First-principles data

| crystal | space group | system | functional | remark | substitutional energy [eV] |
|---|---|---|---|---|---|
| D024 TiPt3 | P63/mmc, no. 194 | Sn(Ti) (site 2 of 2), substitution level 1/8 | HSE06 | - | 2.00 |
| MgTiCu4In2 | P4/mmm, no. 123 | Sc(Ti), substitution level 1/4 | r2SCAN | - | -0.65 |
| Y4Zr3O12 | P-1, no. 2 | H(O) (site 1 of 6), substitution level 1/24 | r2SCAN | - | 5.88 |
| CaCuO2 | P4/mmm | N substituting for O, 1 in 16 | HSE06 | doubtful: it includes the strain energy of another functional's geometry | 4.78 |
| rocksalt PbSe | Fm-3m, no. 225 | Ni(Pb), substitution level 1/16 | r2SCAN | - | 1.78 |
| SrPt6Ga4 | P-6m2, no. 187 | Pb(Ga) (9-fold site), substitution level 1/12 | r2SCAN | - | 2.36 |
| Pd3Al | P4/mbm, no. 127 | Ga(Al), substitution level 1/8 | r2SCAN | - | 0.58 |
| famatinite Cu3SbS4 | I-42m | P substituting for Sb, 1 in 4 | MACE-MPA-0 (machine-learned potential) | - | -0.17 |
| FeIr3 | Pm-3m, no. 221 | Sn(Ir), substitution level 1/24 | PBEsol | doubtful | -0.47 |
| Rh3Bi2S2 | I213, no. 199 | Se(S), substitution level 1/8 | optB88-vdW | doubtful: it includes the strain energy of another functional's geometry | 0.50 |
| Sc2RhGa8 | Cmmm, no. 65 | Hf(Sc), substitution level 1/6 | PET-OMat-S (machine-learned potential) | - | 0.48 |
| Pt8Al2Si | P-1, no. 2 | Ag(Pt) (10-fold site), substitution level 1/24 | PBEsol | - | 0.38 |
| WSi4C5 | R3m, no. 160 | vanadium atom occupying a W lattice site, substitution level 1/4 | r2SCAN | - | -1.25 |
| alpha-CoC4N6 | - | Fe(Co), substitution level 1/4 | r2SCAN | doubtful: it includes the strain energy of another functional's geometry | 0.77 |
| Cu2PSe4 | I-42m, no. 121 | I(Se), substitution level 1/20 | PET-MAD-S 1.6 (machine-learned potential) | - | -0.02 |
| Ca2Ru2O7 | I41/amd, no. 141 | As(Ru), substitution level 1/8 | HSE06 | doubtful: the cells may differ in a second way, such as a distortion that only some of them made, so their differences needn't come from the stated change | -1.85 |
| Ge6SSe3Te2 | P3m1, no. 156 | P(Te) (site 2 of 2), substitution level 1/6 | PET-OMAD-S (machine-learned potential) | doubtful: it relaxed to a cell whose proportions differ from the given one's by over 8% | 0.28 |
| LaPd4ZnAl2 | R-3m, no. 166 | In(Zn), substitution level 1/4 | BLYP | doubtful: it includes the strain energy of another functional's geometry | 1.23 |
| Gd2SnS5 | Pbam, no. 55 | Ca(Gd), substitution level 1/8 | PBEsol | - | 1.47 |
| MgIrO4 | Pnc2, no. 30 | S(O) (next to 2 Ir and 1 Mg), substitution level 1/16 | SevenNet-l3i5 (machine-learned potential) | - | 2.05 |
| orthorhombic ZnSiN2 | Pna21 | V substituting for Si, 1 in 8 | HSE06 | - | 1.22 |
| BaLaRu2Ge2 | P4mm, no. 99 | Pt(Ru), substitution level 1/8 | SOGGA | doubtful: it includes the strain energy of another functional's geometry | -0.84 |
| PbClBr | Pnma, no. 62 | In(Pb), substitution level 1/8 | r2SCAN | - | 1.28 |
| D022 TaAl3 | - | Ag(Al) (site 1 of 2), substitution level 1/27 | PET-MAD-S 1.6 (machine-learned potential) | - | 1.30 |